Computed values

- a-In-Zn-O (cation ratio In:Zn = 2:1), In atom (neighbours O at 2.09, 2.12, 2.15, 2.21 and 2.28 Å; nearest metal Zn at 3.25 Å; 2.61 Å from the defect) at interstitial H (charge +1; as a hydroxyl; nearest metals In at 2.6 Å, In at 2.6 Å, In at 2.6 Å, In at 2.7 Å and Zn at 2.8 Å): HSE06 on r2SCAN geometries (remark: such values missed their lab check, which had only other elements; a learned potential made the glass; includes a lasting rearrangement of the glass) quadrupole coupling constant C_Q of ¹¹⁵In 153 MHz, EFG asymmetry parameter η 0.49
- a-In-Ga-O (cation ratio In:Ga = 2:1), In atom (bonded to 5 O; 2.72 Å from the defect) at an O vacancy (charge 0; the missing O was bonded to 4 In; nearest metals In at 1.8 Å, In at 2.1 Å, In at 2.3 Å, In at 2.7 Å and Ga at 3.7 Å): HSE06 on r2SCAN geometries (remark: such values missed their lab check, which had only other elements; a learned potential made the glass) quadrupole coupling constant C_Q of ¹¹⁵In -409 MHz
- am-In₂O₃, In atom (bonded to 6 O; 2.86 Å from the defect) at interstitial H (charge -1; as a hydroxyl; nearest metals In at 2.6 Å, In at 2.7 Å, In at 2.8 Å, In at 2.8 Å and In at 2.9 Å): r²SCAN (remark: such values missed their lab check, which had only other elements; a learned potential made the glass; metals trap two of the electrons, and in HSE06 such forms are almost never as stable as charge +1; includes a lasting rearrangement of the glass) quadrupole coupling constant C_Q of ¹¹⁵In -101 MHz, EFG asymmetry parameter η 0.50